Simulation summary

Sr2Ti3O8 (C2/m) | evGW@r2SCAN | computed energy gap 5.85 eV
CaSb2VO6 (R3) | PBE+U | volume 15.3 Å3/atom
As1 Ni1 V1 (Pnma, #62), under uniaxial strain of +2% in the [100] direction | DFT-r2SCAN | electronic DOS in a window of about ±0.4 eV centered on the Fermi energy 0.612 states/eV per atom | strain energy 2.457 meV per atom | uniaxial stress (+ tensile, − compressive) 3.155 GPa
Ca3 Ga3 Pd1 Sn2 (P6̄2m, #189) | DFT-PBEsol | volume 22.2 Å3/atom